Q: What does HSE06+D3 give for a nanosheet of Hf<sub>3</sub>TiS<sub>6</sub>Se<sub>2</sub> [#8] (number of layers: 1)?
A: The CBM depth below vacuum is 5.2 eV.

Task: estimate the DFT (r2SCAN) result for the (11-20) surface of Zn3S2Se [P3m1] (7.7 Å film).
Answer: CBM depth below vacuum 3.4 eV

Task: estimate the DFT-PBEsol result for the (100) surface plane of GaMoO<sub>4</sub>F [#129] (d<sub>slab</sub> = 13.6 Å).
Answer: CBM depth below vacuum 5.0 eV

Q: What does hybrid DFT (HSE06) give for the (100) surface plane of YTaO<sub>4</sub> [#31] (d<sub>slab</sub> = 8.9 Å)?
A: The CBM depth below vacuum is 1.4 eV.

Task: estimate the DFT-PBEsol result for the (100) surface plane of Pb<sub>2</sub>Sn<sub>2</sub>S<sub>3</sub>Te [#2] (d<sub>slab</sub> = 13.8 Å) (remark: doubtful: the cells may differ in a second way, such as a distortion that only some of them made, so their differences needn't come from the stated change).
Answer: CBM depth below vacuum 4.3 eV

Task: estimate the DFT (LDA) result for the (11-20) surface plane of wurtzite MgS (d<sub>slab</sub> = 6.0 Å).
Answer: CBM depth below vacuum 3.4 eV

Task: estimate the DFT (r2SCAN) result for the (001) surface of LiPoO2Br [P21/m] (21.5 Å film).
Answer: CBM depth below vacuum 3.9 eV

Q: What does r2SCAN+D3(BJ) give for the (010) surface plane of MgBe<sub>2</sub>Te<sub>3</sub> [#9] (d<sub>slab</sub> = 18.9 Å)?
A: The CBM depth below vacuum is 3.1 eV.

Task: estimate the HSE12s result for a nanosheet of MoO<sub>2</sub>Cl<sub>2</sub>.
Answer: CBM depth below vacuum 5.8 eV

Q: What does hybrid DFT (HSE06) give for the (100) surface of SrAs [Immm] (9.1 Å film)?
A: The CBM depth below vacuum is 2.4 eV.

Task: estimate the hybrid DFT (HSE06) result for the (11-20) surface of ZnTiF6 [R-3] (13.3 Å film).
Answer: CBM depth below vacuum 6.2 eV

Task: estimate the DFT-PBEsol result for the (11-20) surface of HfTeH2 [R3m] (10.6 Å film).
Answer: CBM depth below vacuum 3.8 eV